Computed values

Q: What does r2SCAN+rVV10 give for the (010) surface of ThZrIr2Sb2 (Pmn21)?
A: The ionisation energy I at the semilocal level is 3.52 eV and the semilocal electron affinity χ = E_vac − E_C is 2.43 eV.

Task: estimate the r2SCAN+rVV10 result for the (01-12) surface of CuScS2 (P3m1).
Answer: ionisation energy I at the semilocal level 5.05 eV and semilocal electron affinity χ = E_vac − E_C 4.00 eV

Q: What does r2SCAN+rVV10 give for the HgBe2F6(100) surface (C2/c, monoclinic)?
A: The ionisation energy I at the semilocal level is 9.89 eV and the semilocal electron affinity χ = E_vac − E_C is 6.16 eV.

Task: estimate the r2SCAN+rVV10 result for the Zn2GeSe4(101) surface (I-42m, tetragonal).
Answer: ionisation energy I at the semilocal level 6.11 eV and semilocal electron affinity χ = E_vac − E_C 4.12 eV

Q: What does r2SCAN+rVV10 give for the Tl3OBr(10-10) surface (P63/mmc, hexagonal)?
A: The ionisation energy I at the semilocal level is 4.87 eV and the semilocal electron affinity χ = E_vac − E_C is 3.41 eV.

Q: What does r2SCAN+rVV10 give for the LaBi2O4I(100) surface (P4/mmm, tetragonal)?
A: The ionisation energy I at the semilocal level is 5.32 eV and the semilocal electron affinity χ = E_vac − E_C is 3.69 eV.

Q: What does r2SCAN+rVV10 give for the (001) surface of TlPb2BrCl6 (P21/m)?
A: The ionisation energy I at the semilocal level is 7.57 eV and the semilocal electron affinity χ = E_vac − E_C is 5.87 eV.

Q: What does r2SCAN+rVV10 give for the Li2PdO3(10-1) surface (C2/m, monoclinic)?
A: The ionisation energy I at the semilocal level is 5.89 eV and the semilocal electron affinity χ = E_vac − E_C is 4.01 eV.

Q: What does r2SCAN+rVV10 give for the ScInF6(001) surface (P2/c, monoclinic) (atoms: as cut, against: InP)?
A: The ionisation energy I at the semilocal level is 11.77 eV, the semilocal electron affinity χ = E_vac − E_C is 5.36 eV, the conduction band offset relative to InP (semilocal DFT) is -1.04 eV, the E_v(InP) − E_v at the semilocal DFT level is 6.38 eV and the minimum band offset relative to InP (semilocal DFT) is -1.04 eV.

Task: estimate the r2SCAN+rVV10 result for the ThTe2I2(001) surface (C2/m, monoclinic).
Answer: ionisation energy I at the semilocal level 5.58 eV and semilocal electron affinity χ = E_vac − E_C 4.59 eV

Q: What does r2SCAN+rVV10 give for the PdSnF8(100) surface (C2/m, monoclinic)?
A: The ionisation energy I at the semilocal level is 9.79 eV and the semilocal electron affinity χ = E_vac − E_C is 8.78 eV.

Q: What does r2SCAN+rVV10 give for the TlNbOCl4(100) surface (C2, monoclinic)?
A: The ionisation energy I at the semilocal level is 7.55 eV and the semilocal electron affinity χ = E_vac − E_C is 5.56 eV.

Task: estimate the r2SCAN+rVV10 result for the (001) surface of Tl2Cu2GeS4 (Ibam).
Answer: ionisation energy I at the semilocal level 3.86 eV and semilocal electron affinity χ = E_vac − E_C 3.11 eV

Task: estimate the r2SCAN+rVV10 result for the BeNiF6(11-26) surface (R-3, rhombohedral).
Answer: ionisation energy I at the semilocal level 10.61 eV and semilocal electron affinity χ = E_vac − E_C 8.88 eV

Task: estimate the r2SCAN result for the Zn2GeS4(101) surface (I-42m, tetragonal).
Answer: ionisation energy I at the semilocal level 6.70 eV and semilocal electron affinity χ = E_vac − E_C 3.75 eV

Task: estimate the r2SCAN+rVV10 result for the TlSbO3(0001) surface (P-31c, trigonal).
Answer: ionisation energy I at the semilocal level 5.29 eV and semilocal electron affinity χ = E_vac − E_C 2.56 eV

Q: What does r2SCAN give for the HgInGaS4(100) surface (I-4, tetragonal)?
A: The ionisation energy I at the semilocal level is 7.03 eV and the semilocal electron affinity χ = E_vac − E_C is 5.24 eV.

Q: What does r2SCAN+rVV10 give for the PbVO3Cl(100) surface (Pnma, orthorhombic)?
A: The ionisation energy I at the semilocal level is 6.52 eV and the semilocal electron affinity χ = E_vac − E_C is 4.23 eV.

Task: estimate the r2SCAN+rVV10 result for the RbLiO(001) surface (P4/nmm, tetragonal).
Answer: ionisation energy I at the semilocal level 1.32 eV and semilocal electron affinity χ = E_vac − E_C -1.18 eV

Q: What does r2SCAN+rVV10 give for the α-anhydrous magnesium chloride(0001) surface (R-3m, rhombohedral)?
A: The ionisation energy I at the semilocal level is 8.33 eV and the semilocal electron affinity χ = E_vac − E_C is 1.98 eV.

Task: estimate the r2SCAN+rVV10 result for the cadmium pyrovanadate(110) surface (Fd-3m, cubic).
Answer: ionisation energy I at the semilocal level 6.92 eV and semilocal electron affinity χ = E_vac − E_C 5.31 eV

Task: estimate the r2SCAN+rVV10 result for the (102) surface of CuThNTe (P4/nmm).
Answer: ionisation energy I at the semilocal level 4.02 eV and semilocal electron affinity χ = E_vac − E_C 2.79 eV

Q: What does r2SCAN+rVV10 give for the Ga2I3(110) surface (P21/c, monoclinic)?
A: The ionisation energy I at the semilocal level is 5.90 eV and the semilocal electron affinity χ = E_vac − E_C is 3.34 eV.

Task: estimate the r2SCAN+rVV10 result for the (001) surface of WMo2O9 (P21/m).
Answer: ionisation energy I at the semilocal level 8.90 eV and semilocal electron affinity χ = E_vac − E_C 6.82 eV